Relaxed structures from a DFT study of N on C's site at the C core of the basal 90° Shockley partial in SiC (P63mc)

They can include metastable forms and reference structures, such as a clean host or a free molecule. Learned potentials proposed many of the starting structures, and made any amorphous part.

The defect in the dipole's cell (C447NSi448, net moment 1 μB), relaxed in r2SCAN:
896
Lattice="19.5304 -20.1947 -1.4829 17.7455 20.1947 1.5496 0 0 12.3107" pbc="T T T"
C 6.988 -2.994 -0.055
Si 5.306 -2.258 -0.07
C 19.098 -17.971 -0.027
Si 20.896 -17.346 -0.023
C 20.981 -15.452 -0.003
C 15.687 -15.424 -0.012
Si 17.461 -14.801 -0.005
Si 22.774 -14.827 0.005
C 17.498 -12.908 0.015
C 22.814 -12.922 0.027
Si 15.736 -12.275 0.015
Si 21.041 -12.287 0.024
Si 26.389 -12.318 0.047
C 10.428 -10.41 0.022
C 15.736 -10.396 0.032
C 21.052 -10.392 0.041
Si 13.963 -9.776 0.031
Si 19.273 -9.761 0.04
C 8.648 -7.942 0.006
C 13.943 -7.898 0.047
Si 10.417 -7.339 0.029
C 10.405 -5.482 0.046
C 31.811 -5.319 0.028
Si 6.926 -4.854 -0.019
Si 28.179 -4.577 0.036
C 33.732 -2.813 -0.004
C 28.169 -2.603 0.001
Si 31.965 -2.151 -0.021
C 26.399 -10.4 0.052
Si 24.62 -9.75 0.05
C 19.252 -7.864 0.058
C 24.616 -7.833 0.064
C 29.972 -7.828 0.051
Si 15.698 -7.258 0.056
Si 21.024 -7.232 0.064
Si 26.4 -7.18 0.066
C 15.648 -5.375 0.078
C 20.971 -5.34 0.084
C 26.384 -5.258 0.08
Si 12.139 -4.811 0.074
Si 17.396 -4.728 0.084
Si 22.74 -4.694 0.093
C 12.078 -2.927 0.114
C 17.282 -2.835 0.106
C 22.624 -2.8 0.122
Si 10.311 -2.391 0.138
Si 15.485 -2.219 0.112
Si 20.798 -2.187 0.114
Si 26.227 -2.075 0.131
C 15.255 -0.335 0.135
C 20.581 -0.304 0.133
Si 18.776 0.322 0.12
Si 13.419 0.272 0.174
Si 24.05 0.37 0.192
C 25.843 -0.22 0.299
C 9.86 -0.563 0.376
C 8.266 -0.555 1.132
C 29.619 -0.195 1.303
C 2.886 -0.319 1.446
Si 4.692 0.298 1.424
Si 31.408 0.386 1.426
Si 18.241 -17.333 1.514
C 23.652 -15.468 1.544
C 18.326 -15.441 1.532
Si 14.832 -14.775 1.53
Si 20.108 -14.812 1.539
Si 7.767 -7.347 1.542
C 7.779 -5.493 1.528
C 4.419 -2.881 1.473
C 30.997 -2.76 1.531
Si 7.876 -2.389 1.455
Si 2.696 -2.215 1.47
Si 34.664 -2.186 1.53
Si 29.208 -2.051 1.5
C 34.873 -0.292 1.494
Si 36.674 0.332 1.51
C 4.917 2.188 1.457
C 31.584 2.275 1.5
Si 6.758 2.779 1.464
Si 33.358 2.882 1.515
Si 28.166 3.023 1.525
C 6.812 4.682 1.505
C 28.178 4.871 1.541
Si 29.948 5.453 1.539
C 12.206 9.773 1.548
Si 10.429 10.434 1.542
Si 15.775 10.405 1.55
C 15.798 12.307 1.531
C 21.098 12.283 1.537
Si 17.582 12.93 1.53
Si 22.869 12.888 1.54
Si 12.241 12.972 1.528
C 17.641 14.823 1.51
C 22.902 14.761 1.52
Si 14.097 15.483 1.506
Si 19.431 15.451 1.508
C 19.547 17.348 1.481
Si 17.803 17.994 1.478
C 14.856 -12.892 1.55
C 20.15 -12.913 1.559
C 25.487 -12.945 1.581
Si 13.091 -12.268 1.551
Si 18.382 -12.283 1.558
Si 23.711 -12.295 1.571
C 13.087 -10.401 1.566
C 18.389 -10.394 1.575
C 23.725 -10.39 1.585
Si 11.312 -9.799 1.562
Si 16.614 -9.764 1.574
Si 21.943 -9.755 1.584
Si 27.291 -9.75 1.595
C 11.3 -7.934 1.569
C 16.59 -7.875 1.592
C 21.929 -7.852 1.6
C 27.296 -7.821 1.601
Si 13.054 -7.294 1.586
Si 18.354 -7.243 1.599
Si 23.708 -7.211 1.606
Si 29.079 -7.173 1.589
C 13.019 -5.42 1.609
C 18.298 -5.356 1.619
C 23.667 -5.312 1.625
C 29.092 -5.238 1.577
Si 9.54 -4.908 1.595
Si 14.754 -4.751 1.619
Si 20.057 -4.714 1.626
Si 30.923 -4.662 1.564
Si 25.447 -4.646 1.629
C 14.652 -2.859 1.647
C 19.939 -2.821 1.649
Si 18.13 -2.202 1.646
C 10.501 2.081 1.63
C 15.94 2.2 1.636
C 21.252 2.23 1.64
C 26.43 2.391 1.637
Si 12.3 2.764 1.63
Si 17.703 2.836 1.63
Si 22.989 2.878 1.642
C 12.235 4.666 1.595
C 17.616 4.725 1.605
C 22.923 4.763 1.608
Si 8.624 5.278 1.556
Si 14.02 5.327 1.596
Si 19.381 5.365 1.603
Si 24.665 5.434 1.595
C 8.636 7.212 1.552
C 13.991 7.235 1.575
C 19.34 7.258 1.582
C 24.644 7.305 1.577
C 29.954 7.323 1.559
Si 12.203 7.859 1.565
Si 17.559 7.878 1.576
Si 22.87 7.898 1.578
Si 28.18 7.926 1.562
C 17.55 9.77 1.556
C 22.857 9.77 1.563
Si 21.088 10.398 1.557
Si 26.398 10.388 1.565
C 9.552 -3.076 1.652
C 25.354 -2.746 1.667
Si 12.865 -2.26 1.663
Si 23.49 -2.157 1.665
C 12.563 -0.38 1.736
C 17.924 -0.316 1.658
C 23.223 -0.278 1.717
Si 16.109 0.308 1.664
Si 21.424 0.339 1.675
Si 10.682 0.185 1.838
Si 26.624 0.546 1.881
Si 7.479 0.21 2.777
Si 28.831 0.55 2.806
C 5.602 -0.359 2.906
C 7.005 -2.977 3.008
Si 5.324 -2.254 2.993
C 32.233 -0.263 2.98
Si 2.048 0.322 2.986
Si 34.03 0.349 3.027
C 7.677 2.107 2.982
C 2.23 2.214 2.999
C 29.007 2.396 3.043
Si 4.044 2.831 2.998
Si 30.766 2.945 3.046
Si 5.926 5.335 3.044
C 14.973 14.839 3.048
Si 16.775 15.464 3.046
C 16.89 17.362 3.023
C 19.096 -17.969 3.052
Si 20.894 -17.344 3.056
C 15.687 -15.424 3.066
C 20.98 -15.45 3.076
Si 17.461 -14.801 3.073
Si 22.773 -14.825 3.084
C 17.498 -12.907 3.093
C 22.813 -12.92 3.105
Si 15.736 -12.275 3.092
Si 21.04 -12.286 3.102
Si 26.389 -12.317 3.126
C 10.43 -10.41 3.099
C 15.736 -10.396 3.109
C 21.052 -10.391 3.118
C 26.399 -10.399 3.131
Si 13.963 -9.777 3.108
Si 19.273 -9.76 3.118
Si 24.62 -9.749 3.128
C 8.648 -7.948 3.085
C 13.942 -7.898 3.123
C 19.252 -7.864 3.135
C 24.616 -7.832 3.142
C 29.972 -7.828 3.129
Si 10.42 -7.351 3.111
Si 15.698 -7.258 3.132
Si 21.024 -7.232 3.141
Si 26.4 -7.179 3.144
C 10.412 -5.502 3.132
C 31.811 -5.319 3.106
Si 6.932 -4.85 3.052
Si 28.179 -4.577 3.114
C 33.732 -2.813 3.075
C 28.169 -2.603 3.079
Si 31.964 -2.151 3.057
C 34.202 2.239 3.052
Si 9.541 2.688 3.131
C 9.527 4.621 3.113
C 14.937 4.708 3.14
C 20.278 4.739 3.147
C 25.546 4.835 3.135
C 30.811 4.818 3.073
Si 11.32 5.292 3.126
Si 16.711 5.352 3.139
Si 22.032 5.384 3.143
Si 27.301 5.47 3.09
C 11.31 7.216 3.107
C 16.672 7.251 3.118
C 21.997 7.27 3.121
C 27.295 7.331 3.099
Si 9.53 7.86 3.092
Si 14.885 7.87 3.111
Si 20.22 7.884 3.117
Si 25.521 7.917 3.112
C 9.536 9.784 3.082
C 14.882 9.77 3.092
C 20.207 9.768 3.099
C 25.512 9.778 3.106
Si 13.104 10.413 3.085
Si 18.437 10.403 3.092
Si 23.738 10.389 3.1
C 13.125 12.326 3.07
C 18.455 12.298 3.072
C 23.739 12.262 3.083
Si 14.918 12.942 3.067
Si 20.232 12.917 3.072
C 20.283 14.805 3.053
Si 22.062 15.419 3.053
C 15.647 -5.375 3.153
C 20.971 -5.34 3.161
C 26.384 -5.258 3.157
Si 12.14 -4.817 3.153
Si 17.396 -4.728 3.16
Si 22.74 -4.694 3.17
C 12.085 -2.933 3.194
C 17.282 -2.835 3.182
C 22.625 -2.8 3.199
Si 10.32 -2.405 3.221
Si 15.486 -2.219 3.186
Si 20.799 -2.187 3.19
Si 26.227 -2.075 3.209
C 15.258 -0.334 3.209
C 20.583 -0.303 3.208
Si 13.425 0.276 3.246
Si 18.779 0.323 3.193
C 13.246 2.168 3.179
C 18.61 2.215 3.173
C 23.868 2.261 3.188
Si 15.022 2.816 3.169
Si 20.36 2.852 3.173
Si 25.57 2.973 3.174
Si 24.05 0.37 3.27
C 25.843 -0.22 3.377
C 9.897 -0.573 3.508
C 8.311 -0.557 4.197
C 29.618 -0.195 4.381
C 4.433 -2.875 4.543
Si 7.891 -2.388 4.528
Si 2.708 -2.214 4.543
C 2.924 -0.318 4.509
Si 4.755 0.293 4.472
Si 31.408 0.386 4.504
C 4.934 2.184 4.526
Si 6.776 2.766 4.532
C 17.989 19.891 4.538
Si 18.24 -17.332 4.592
C 23.655 -15.471 4.618
C 18.325 -15.44 4.61
Si 14.832 -14.775 4.608
Si 20.107 -14.811 4.617
C 14.856 -12.893 4.628
C 20.15 -12.913 4.637
Si 13.091 -12.269 4.628
Si 18.382 -12.283 4.636
Si 23.712 -12.296 4.649
C 13.088 -10.403 4.643
Si 11.313 -9.802 4.642
Si 7.767 -7.346 4.619
C 7.78 -5.49 4.604
Si 30.923 -4.661 4.642
C 30.996 -2.76 4.609
Si 34.663 -2.186 4.609
Si 29.207 -2.051 4.578
C 34.871 -0.292 4.573
Si 36.671 0.333 4.59
C 31.584 2.275 4.577
Si 33.357 2.882 4.593
Si 28.166 3.023 4.603
C 6.819 4.675 4.579
C 28.178 4.871 4.618
Si 8.627 5.281 4.637
Si 29.948 5.453 4.617
C 8.636 7.215 4.631
C 29.954 7.323 4.636
Si 12.204 7.861 4.643
Si 28.18 7.926 4.639
C 12.206 9.775 4.627
C 17.55 9.77 4.635
C 22.857 9.769 4.641
Si 10.429 10.435 4.62
Si 15.776 10.406 4.628
Si 21.089 10.398 4.635
Si 26.398 10.384 4.644
C 15.798 12.308 4.609
C 21.099 12.284 4.615
Si 17.582 12.93 4.608
Si 22.871 12.888 4.617
Si 12.241 12.972 4.606
C 17.64 14.822 4.589
C 22.906 14.764 4.598
Si 14.096 15.483 4.584
Si 19.43 15.45 4.587
C 19.544 17.347 4.564
Si 17.801 17.994 4.559
C 25.488 -12.948 4.658
C 18.389 -10.394 4.652
C 23.726 -10.391 4.663
Si 16.614 -9.765 4.652
Si 21.943 -9.756 4.661
Si 27.291 -9.749 4.672
C 11.303 -7.939 4.651
C 16.59 -7.875 4.668
C 21.929 -7.852 4.678
C 27.296 -7.821 4.679
Si 13.056 -7.296 4.664
Si 18.354 -7.244 4.676
Si 23.708 -7.211 4.684
Si 29.079 -7.173 4.667
C 13.023 -5.424 4.686
C 18.299 -5.356 4.695
C 23.667 -5.311 4.703
C 29.092 -5.238 4.655
Si 9.544 -4.914 4.674
Si 14.757 -4.753 4.696
Si 20.058 -4.715 4.703
Si 25.447 -4.646 4.707
C 9.56 -3.085 4.732
C 14.66 -2.861 4.724
C 19.941 -2.822 4.725
C 25.353 -2.746 4.744
Si 12.877 -2.261 4.739
Si 18.135 -2.202 4.72
Si 23.49 -2.157 4.743
C 17.934 -0.317 4.73
Si 16.126 0.309 4.733
C 10.516 2.083 4.712
C 15.945 2.202 4.711
C 21.251 2.23 4.718
C 26.43 2.391 4.715
Si 12.311 2.768 4.708
Si 17.706 2.838 4.707
Si 22.989 2.878 4.72
C 12.24 4.67 4.673
C 17.618 4.726 4.683
C 22.923 4.763 4.686
Si 14.023 5.33 4.673
Si 19.382 5.366 4.681
Si 24.665 5.434 4.673
C 13.993 7.237 4.653
C 19.341 7.258 4.66
C 24.644 7.304 4.655
Si 17.56 7.879 4.654
Si 22.87 7.897 4.657
C 12.592 -0.378 4.813
C 23.222 -0.279 4.795
Si 21.423 0.339 4.753
Si 10.718 0.186 4.942
Si 26.624 0.546 4.959
Si 7.505 0.207 5.86
Si 28.831 0.55 5.884
C 5.626 -0.359 5.98
C 19.099 -17.97 6.128
Si 20.897 -17.345 6.131
C 15.687 -15.424 6.144
Si 6.938 -4.845 6.13
C 7.018 -2.969 6.085
Si 5.334 -2.251 6.069
Si 31.964 -2.151 6.135
C 32.232 -0.263 6.058
Si 2.067 0.321 6.053
Si 34.029 0.349 6.105
C 7.69 2.103 6.059
C 2.237 2.213 6.072
C 34.201 2.24 6.13
C 29.007 2.396 6.12
Si 4.053 2.826 6.07
Si 30.766 2.945 6.124
Si 5.929 5.33 6.119
C 13.125 12.326 6.148
Si 14.918 12.942 6.145
C 14.973 14.839 6.126
C 20.287 14.807 6.13
Si 22.068 15.423 6.128
Si 16.774 15.464 6.124
C 16.888 17.361 6.102
C 20.981 -15.451 6.152
Si 17.461 -14.801 6.151
Si 22.774 -14.828 6.16
C 17.498 -12.907 6.171
C 22.814 -12.923 6.182
Si 15.736 -12.275 6.17
Si 21.041 -12.287 6.18
Si 26.389 -12.318 6.203
C 10.429 -10.411 6.178
C 15.736 -10.396 6.187
C 21.052 -10.392 6.196
C 26.399 -10.399 6.208
Si 13.964 -9.777 6.186
Si 19.273 -9.761 6.195
Si 24.62 -9.75 6.206
C 8.649 -7.946 6.163
C 13.943 -7.9 6.201
C 19.252 -7.864 6.212
C 24.616 -7.832 6.22
C 29.972 -7.828 6.207
Si 10.421 -7.35 6.191
Si 15.699 -7.26 6.21
Si 21.024 -7.232 6.219
Si 26.4 -7.179 6.221
C 10.415 -5.5 6.213
C 15.651 -5.377 6.23
C 20.971 -5.34 6.239
C 26.384 -5.258 6.235
C 31.811 -5.319 6.184
Si 12.146 -4.819 6.229
Si 17.399 -4.729 6.237
Si 22.74 -4.694 6.248
Si 28.179 -4.577 6.191
C 33.731 -2.813 6.153
C 28.169 -2.602 6.157
Si 9.555 2.682 6.211
Si 15.03 2.82 6.246
C 9.532 4.618 6.193
C 14.941 4.711 6.218
C 20.278 4.738 6.225
C 25.546 4.835 6.213
C 30.811 4.818 6.151
Si 11.323 5.293 6.203
Si 16.714 5.354 6.217
Si 22.032 5.383 6.221
Si 27.301 5.47 6.168
C 11.311 7.216 6.184
C 16.673 7.252 6.196
C 21.997 7.269 6.199
C 27.296 7.331 6.177
Si 9.531 7.862 6.17
Si 14.886 7.871 6.189
Si 20.221 7.884 6.196
Si 25.52 7.916 6.19
C 9.537 9.785 6.16
C 14.882 9.77 6.17
C 20.208 9.768 6.177
C 25.512 9.777 6.184
Si 13.104 10.414 6.163
Si 18.438 10.403 6.17
Si 23.738 10.389 6.178
C 18.457 12.299 6.15
C 23.74 12.262 6.161
Si 20.233 12.919 6.15
C 12.096 -2.936 6.269
C 17.291 -2.837 6.258
C 22.624 -2.8 6.277
Si 10.333 -2.407 6.291
Si 15.5 -2.221 6.26
Si 20.798 -2.188 6.268
Si 26.226 -2.075 6.286
C 15.293 -0.335 6.276
C 20.582 -0.304 6.287
Si 13.484 0.279 6.303
Si 18.777 0.322 6.273
Si 24.049 0.37 6.348
C 13.261 2.171 6.254
C 18.609 2.215 6.251
C 23.868 2.261 6.265
Si 20.36 2.852 6.252
Si 25.57 2.973 6.251
C 25.843 -0.22 6.455
C 9.931 -0.574 6.592
C 8.341 -0.547 7.298
C 29.618 -0.195 7.459
Si 4.759 0.293 7.542
C 4.434 -2.874 7.616
Si 7.901 -2.379 7.612
Si 2.71 -2.213 7.617
C 2.927 -0.318 7.582
C 34.874 -0.292 7.648
Si 31.407 0.386 7.582
C 4.938 2.183 7.6
Si 6.781 2.761 7.607
C 19.549 17.349 7.637
Si 17.805 17.995 7.634
C 18 19.891 7.609
Si 18.241 -17.333 7.668
C 23.655 -15.474 7.695
C 18.326 -15.441 7.687
Si 14.832 -14.775 7.685
Si 20.108 -14.813 7.694
C 14.856 -12.892 7.706
C 20.15 -12.914 7.714
C 25.488 -12.949 7.734
Si 13.091 -12.269 7.706
Si 18.382 -12.283 7.713
Si 23.712 -12.297 7.726
C 13.088 -10.402 7.721
C 18.389 -10.394 7.73
C 23.726 -10.391 7.74
Si 11.313 -9.8 7.72
Si 16.614 -9.765 7.73
Si 21.943 -9.756 7.739
Si 27.291 -9.75 7.75
C 11.303 -7.937 7.731
C 16.59 -7.875 7.747
Si 7.77 -7.341 7.695
Si 13.058 -7.297 7.742
Si 29.079 -7.173 7.745
C 7.786 -5.484 7.681
C 29.092 -5.238 7.732
Si 30.923 -4.661 7.72
C 30.996 -2.76 7.687
Si 34.665 -2.186 7.685
Si 29.207 -2.051 7.656
Si 36.676 0.333 7.663
C 31.583 2.275 7.655
Si 33.357 2.882 7.671
Si 28.166 3.023 7.681
C 6.821 4.671 7.656
C 12.243 4.669 7.75
C 28.178 4.871 7.696
Si 8.628 5.282 7.712
Si 29.948 5.453 7.695
C 8.636 7.215 7.708
C 13.993 7.237 7.73
C 19.341 7.258 7.738
C 24.644 7.304 7.733
C 29.954 7.323 7.714
Si 12.205 7.861 7.721
Si 17.559 7.879 7.732
Si 22.87 7.897 7.735
Si 28.18 7.926 7.718
C 12.206 9.774 7.705
C 17.55 9.77 7.713
C 22.857 9.769 7.72
Si 10.429 10.435 7.698
Si 15.776 10.405 7.706
Si 21.089 10.399 7.713
Si 26.398 10.385 7.722
C 15.799 12.308 7.687
C 21.101 12.285 7.693
Si 17.583 12.931 7.686
Si 22.873 12.891 7.695
Si 12.241 12.972 7.684
C 17.642 14.823 7.666
C 22.911 14.768 7.674
Si 14.096 15.483 7.661
Si 19.432 15.452 7.664
C 21.929 -7.852 7.756
C 27.296 -7.821 7.757
Si 18.354 -7.244 7.754
Si 23.708 -7.211 7.761
C 13.028 -5.425 7.763
C 18.299 -5.356 7.774
C 23.667 -5.312 7.781
Si 9.55 -4.902 7.754
Si 14.763 -4.756 7.773
Si 20.058 -4.715 7.782
Si 25.447 -4.646 7.785
C 9.572 -3.067 7.811
C 14.676 -2.865 7.798
C 19.941 -2.822 7.805
C 25.353 -2.746 7.822
Si 12.902 -2.267 7.807
Si 18.134 -2.203 7.801
Si 23.49 -2.157 7.821
C 12.678 -0.38 7.845
C 17.931 -0.318 7.814
Si 16.121 0.307 7.819
Si 21.422 0.338 7.831
C 10.538 2.062 7.793
C 15.944 2.2 7.792
C 21.251 2.23 7.796
C 26.43 2.391 7.792
Si 12.322 2.769 7.785
Si 17.706 2.837 7.787
Si 22.988 2.878 7.798
C 17.617 4.726 7.761
C 22.922 4.763 7.764
Si 14.025 5.33 7.751
Si 19.381 5.365 7.759
Si 24.665 5.434 7.751
C 23.221 -0.279 7.873
Si 10.863 0.169 7.957
Si 26.623 0.546 8.037
Si 7.529 0.21 8.967
Si 28.831 0.55 8.962
Si 5.33 -2.25 9.144
C 5.609 -0.36 9.057
C 32.233 -0.263 9.135
Si 2.063 0.32 9.126
C 7.696 2.106 9.139
C 2.236 2.212 9.148
Si 4.052 2.823 9.145
C 19.099 -17.971 9.205
Si 20.897 -17.347 9.207
C 20.982 -15.452 9.229
C 15.687 -15.424 9.221
Si 17.461 -14.801 9.229
Si 22.774 -14.829 9.236
C 17.498 -12.908 9.248
Si 15.736 -12.275 9.248
C 8.65 -7.941 9.241
Si 6.936 -4.841 9.203
C 7.012 -2.97 9.156
C 33.732 -2.813 9.229
C 28.169 -2.602 9.234
Si 31.964 -2.151 9.212
Si 34.031 0.349 9.181
C 34.202 2.239 9.207
C 29.007 2.396 9.198
Si 30.766 2.945 9.202
C 30.811 4.818 9.229
Si 5.929 5.329 9.194
Si 27.301 5.47 9.246
Si 9.531 7.86 9.247
C 9.537 9.784 9.238
C 14.882 9.769 9.248
Si 13.104 10.413 9.241
Si 18.438 10.403 9.248
C 13.125 12.326 9.225
C 18.457 12.299 9.228
C 23.742 12.265 9.238
Si 14.918 12.942 9.222
Si 20.234 12.919 9.228
C 14.973 14.839 9.203
C 20.288 14.808 9.207
Si 22.069 15.425 9.204
Si 16.775 15.464 9.201
C 16.89 17.362 9.177
C 22.814 -12.923 9.259
Si 21.041 -12.287 9.257
Si 26.389 -12.319 9.279
C 10.429 -10.41 9.256
C 15.736 -10.396 9.265
C 21.053 -10.392 9.274
C 26.4 -10.4 9.285
Si 13.964 -9.777 9.264
Si 19.273 -9.761 9.273
Si 24.62 -9.75 9.283
C 13.943 -7.898 9.28
C 19.252 -7.864 9.291
C 24.616 -7.833 9.297
C 29.972 -7.828 9.284
Si 10.421 -7.344 9.27
Si 15.699 -7.259 9.289
Si 21.024 -7.232 9.297
Si 26.4 -7.18 9.299
C 10.418 -5.491 9.29
C 15.65 -5.376 9.311
C 20.971 -5.34 9.317
C 26.384 -5.258 9.313
C 31.811 -5.319 9.261
Si 12.151 -4.815 9.304
Si 17.398 -4.729 9.317
Si 22.74 -4.694 9.326
Si 28.179 -4.577 9.269
C 12.108 -2.94 9.338
C 17.287 -2.837 9.339
Si 10.367 -2.356 9.338
Si 15.494 -2.223 9.345
Si 20.798 -2.188 9.347
C 13.253 2.162 9.338
C 18.609 2.214 9.33
C 23.868 2.261 9.343
Si 9.551 2.682 9.273
Si 15.026 2.814 9.327
Si 20.36 2.852 9.33
Si 25.57 2.973 9.329
C 9.532 4.617 9.263
C 14.937 4.706 9.297
C 20.278 4.738 9.303
C 25.546 4.835 9.291
Si 11.322 5.29 9.279
Si 16.711 5.352 9.295
Si 22.032 5.384 9.299
C 11.311 7.214 9.261
C 16.672 7.25 9.273
C 21.997 7.27 9.277
C 27.295 7.331 9.255
Si 14.884 7.869 9.267
Si 20.221 7.885 9.273
Si 25.521 7.917 9.268
C 20.208 9.769 9.255
C 25.512 9.779 9.262
Si 23.739 10.391 9.255
C 22.624 -2.8 9.355
Si 26.226 -2.075 9.364
N 10.293 -0.584 9.435
C 15.275 -0.338 9.37
C 20.581 -0.304 9.366
Si 13.453 0.269 9.402
Si 18.776 0.322 9.354
Si 24.049 0.37 9.426
C 25.842 -0.22 9.532
C 29.619 -0.195 10.536
C 7.875 -0.549 10.57
Si 4.734 0.287 10.627
Si 18.242 -17.334 10.746
C 4.431 -2.874 10.696
Si 7.839 -2.379 10.715
Si 2.705 -2.215 10.695
Si 29.208 -2.051 10.734
C 2.91 -0.32 10.658
C 34.874 -0.292 10.726
Si 36.676 0.332 10.74
Si 31.408 0.386 10.66
C 4.931 2.179 10.679
C 31.584 2.275 10.733
Si 6.771 2.762 10.687
Si 33.358 2.882 10.748
C 6.817 4.672 10.732
C 17.642 14.823 10.743
Si 14.097 15.483 10.739
Si 19.432 15.452 10.74
C 19.549 17.348 10.712
Si 17.806 17.995 10.71
C 17.998 19.891 10.683
C 23.654 -15.473 10.773
C 18.326 -15.442 10.765
Si 14.832 -14.775 10.763
Si 20.109 -14.813 10.771
C 14.856 -12.892 10.783
C 20.151 -12.914 10.792
C 25.487 -12.947 10.812
Si 13.091 -12.268 10.784
Si 18.383 -12.283 10.791
Si 23.712 -12.297 10.803
C 13.087 -10.402 10.799
C 18.389 -10.394 10.808
C 23.725 -10.391 10.818
Si 11.313 -9.799 10.797
Si 16.614 -9.765 10.808
Si 21.943 -9.756 10.817
Si 27.291 -9.751 10.827
C 11.302 -7.936 10.807
C 16.59 -7.875 10.825
C 21.929 -7.852 10.833
C 27.296 -7.822 10.834
Si 7.771 -7.334 10.773
Si 13.056 -7.294 10.821
Si 18.354 -7.243 10.832
Si 23.708 -7.211 10.839
Si 29.079 -7.173 10.822
C 7.785 -5.472 10.759
C 13.023 -5.421 10.845
C 29.092 -5.238 10.81
Si 9.544 -4.869 10.815
Si 30.923 -4.661 10.797
C 30.997 -2.76 10.764
Si 34.665 -2.186 10.762
C 10.489 2.05 10.843
Si 28.166 3.023 10.758
C 12.232 4.657 10.827
C 17.616 4.725 10.839
C 22.923 4.763 10.842
C 28.178 4.871 10.774
Si 8.626 5.276 10.788
Si 14.018 5.323 10.829
Si 19.381 5.365 10.837
Si 24.665 5.434 10.828
Si 29.948 5.454 10.773
C 8.636 7.211 10.785
C 13.99 7.233 10.808
C 19.34 7.258 10.815
C 24.644 7.305 10.811
C 29.954 7.323 10.792
Si 12.203 7.858 10.799
Si 17.559 7.878 10.81
Si 22.87 7.898 10.812
Si 28.18 7.926 10.795
C 12.206 9.773 10.782
C 17.55 9.77 10.79
C 22.858 9.771 10.797
Si 10.429 10.434 10.776
Si 15.776 10.405 10.783
Si 21.09 10.399 10.79
Si 26.398 10.388 10.8
C 15.799 12.308 10.764
C 21.101 12.286 10.771
Si 17.583 12.931 10.763
Si 22.873 12.893 10.772
Si 12.241 12.972 10.762
C 22.91 14.77 10.751
C 18.299 -5.356 10.853
C 23.667 -5.312 10.858
Si 14.757 -4.753 10.853
Si 20.057 -4.715 10.86
Si 25.447 -4.647 10.863
C 9.558 -3.002 10.853
C 14.66 -2.861 10.881
C 19.939 -2.822 10.883
C 25.353 -2.747 10.9
Si 12.876 -2.263 10.894
Si 18.132 -2.202 10.881
Si 23.49 -2.157 10.899
C 17.927 -0.317 10.894
Si 16.115 0.307 10.903
Si 21.422 0.339 10.91
C 15.942 2.199 10.872
C 21.251 2.23 10.874
C 26.43 2.391 10.87
Si 12.299 2.75 10.86
Si 17.704 2.836 10.865
Si 22.989 2.878 10.875
C 12.576 -0.385 10.97
C 23.222 -0.278 10.95
Si 10.676 0.153 10.985
Si 26.624 0.546 11.114
Si 28.831 0.55 12.039
Si 7.31 0.228 12.112
C 5.5 -0.358 12.194
C 32.233 -0.263 12.212
Si 2.057 0.319 12.209
C 7.644 2.109 12.235
C 2.233 2.211 12.227
Si 4.048 2.824 12.226
Si 34.031 0.349 12.259
C 34.202 2.239 12.285
C 29.007 2.396 12.276
Si 30.766 2.945 12.279
C 9.523 4.605 12.341
C 30.811 4.818 12.306
Si 5.927 5.331 12.273
Si 27.301 5.47 12.324
C 11.309 7.211 12.339
C 27.295 7.331 12.332
Si 9.53 7.859 12.324
Si 14.884 7.868 12.344
Si 25.521 7.918 12.345
C 9.536 9.783 12.315
C 14.881 9.769 12.325
C 20.208 9.768 12.332
C 25.512 9.779 12.339
Si 13.104 10.413 12.318
Si 18.438 10.403 12.325
Si 23.74 10.393 12.333
C 13.125 12.325 12.303
C 18.457 12.299 12.305
C 23.743 12.268 12.316
Si 14.918 12.942 12.3
Si 20.233 12.919 12.305
C 14.973 14.839 12.281
C 20.287 14.808 12.284
Si 22.068 15.424 12.283
Si 16.775 15.464 12.278
C 16.89 17.362 12.254
C 13.241 2.164 12.414
C 18.609 2.215 12.408
C 23.868 2.261 12.421
Si 9.524 2.661 12.358
Si 15.018 2.813 12.403
Si 20.36 2.852 12.407
Si 25.57 2.973 12.407
C 14.935 4.705 12.374
C 20.278 4.738 12.381
C 25.546 4.835 12.368
Si 11.316 5.284 12.357
Si 16.709 5.351 12.372
Si 22.032 5.384 12.376
C 16.671 7.249 12.351
C 21.997 7.27 12.354
Si 20.22 7.884 12.351
C 17.994 19.89 13.763
